First-principles data

Within r2SCAN+D3(BJ), Ag8 Y1 (110) (#139) (6.2 Å thick) (remark: doubtful: it includes the strain energy of another functional's geometry) is found to have a surface energy of 1.2 J/m^2.
Ni1 Rb2 S2 (100) (#71) (10.3 Å thick) was studied in HISS (remark: doubtful: it includes the strain energy of another functional's geometry), where its surface energy equals 0.8 J/m^2.
Ge1 Ti1 V1 (001) (#139) (13.8 Å thick) was studied in LDA (remark: doubtful: it includes the strain energy of another functional's geometry), where its surface energy equals 1.8 J/m^2.
Au2 Cu1 Zn4 (0001) (#166) (6.8 Å thick) was studied in BLYP (remark: doubtful: it includes the strain energy of another functional's geometry), where its surface energy equals 0.5 J/m^2.
Ge1 In4 S3 (100) (#139) (5.6 Å thick) was studied in BEEF-vdW (remark: doubtful: it includes the strain energy of another functional's geometry), where its surface energy equals 0.2 J/m^2.
Within HSE06, the (11-20) surface of BeZn3Se4 (R3m) (7.8 Å film) is found to have a surface energy of 0.3 J/m^2.
Within r2SCAN+rVV10, C1 Mg1 N2 (010) (#62) (4.9 Å thick) is found to have a surface energy of 1.0 J/m^2.
Within HSE06, Co1 Ge2 Zr3 (001) (#62) (10.4 Å thick) (remark: doubtful: it includes the strain energy of another functional's geometry) is found to have a surface energy of 1.9 J/m^2.
Within HSE06, Ir1 Ni5 (10-10) (#189) (15.0 Å thick) (remark: doubtful: it includes the strain energy of another functional's geometry) is found to have a surface energy of 1.4 J/m^2.
Within TM, H4 K2 Pt1 (100) (#136) (13.9 Å thick) (remark: doubtful: it includes the strain energy of another functional's geometry) is found to have a surface energy of 0.3 J/m^2.
Within r²SCAN, the (001) surface of YZn2Ge2 (Cmcm) (4.0 Å film) is found to have a surface energy of 0.8 J/m^2.
As1 B3 P1 Sb1 (010) (#8) (3.4 Å thick) was studied in LDA (remark: doubtful: it includes the strain energy of another functional's geometry), where its surface energy equals 1.3 J/m^2.